We ran TM on IrGa2 in C2/m and found that its DOS near EF (about ±0.4 eV) is 0.262 states/eV per atom.

When TaMoRh2 in P4/mmm (3 + 3 superlattice) is calculated with PBEsol, the DOS near EF (about ±0.4 eV) is 0.711 states/eV per atom.

We ran r2SCAN on MnFeW2P4 in P-3m1 (1 + 1 superlattice) and found that its DOS near EF (about ±0.4 eV) is 0.423 states/eV per atom, its spin polarisation in the vicinity of the Fermi level is -38.40 % and its maximum atom-resolved spin moment is 2.612 μB.

We ran BLYP on CoCuNiSi3 in R3m and found that its DOS near EF (about ±0.4 eV) is 0.446 states/eV per atom.

We ran r2SCAN on MgCdTe2 in Pmmn (2 + 2 superlattice) and found that its DOS near EF (about ±0.4 eV) is 0.265 states/eV per atom.

We ran TM on Cu6TiIn in Pmm2 (1 + 1 superlattice) and found that its DOS near EF (about ±0.4 eV) is 0.506 states/eV per atom.

We ran vdW-DF on Co2C in Pnnm and found that its DOS near EF (about ±0.4 eV) is 1.040 states/eV per atom.

When C15 NbCo2 in Fd-3m is calculated with SCAN, the DOS near EF (about ±0.4 eV) is 1.407 states/eV per atom.